Computed values

DFT (r2SCAN) predicts that WRh9Ga2 (P4/mmm) has a width of hyperbolic range of 0.00 eV and a mean interband ε2 from 800 to 2500 nm of 57. DFT (r2SCAN) predicts that Sr2Pd4AlGe3 (P-4m2) has a width of hyperbolic range of 0.00 eV and a mean interband ε2 from 800 to 2500 nm of 37. DFT (r2SCAN) gives ScMgCu4Al2 (P4/mmm) a width of hyperbolic range of 0.00 eV and a mean interband ε2 from 800 to 2500 nm of 40. DFT (r2SCAN) gives Mg5Pd (Cmmm) a width of hyperbolic range of 0.00 eV and a mean interband ε2 from 800 to 2500 nm of 25. DFT (r2SCAN) predicts that La3YRh8 (R3m) has a width of hyperbolic range of 0.00 eV and a mean interband ε2 from 800 to 2500 nm of 56. DFT (r2SCAN) gives AlGa₆Pd (C2/m, No. 12) a width of hyperbolic range of 0.00 eV and a mean interband ε2 from 800 to 2500 nm of 57. DFT (r2SCAN) predicts that Cu₃PtTi₈ (P4/mmm, No. 123) has a width of hyperbolic range of 0.00 eV and a mean interband ε2 from 800 to 2500 nm of 45. DFT (r2SCAN) predicts that In₄PdCa (Pmma, No. 51) has a width of hyperbolic range of 0.00 eV and a mean interband ε2 from 800 to 2500 nm of 46. DFT (r2SCAN) gives Ga₅Au₂Ba (C2/m, No. 12) a width of hyperbolic range of 0.00 eV and a mean interband ε2 from 800 to 2500 nm of 48. DFT (r2SCAN) gives CaYMg2 (P4/mmm) a width of hyperbolic range of 0.00 eV and a mean interband ε2 from 800 to 2500 nm of 27. DFT (r2SCAN) predicts that AgGa5Al2 (P1) has a width of hyperbolic range of 0.00 eV and a mean interband ε2 from 800 to 2500 nm of 86. DFT (r2SCAN) predicts that Al₄ZnY (Cmcm, No. 63) has a width of hyperbolic range of 0.00 eV and a mean interband ε2 from 800 to 2500 nm of 68.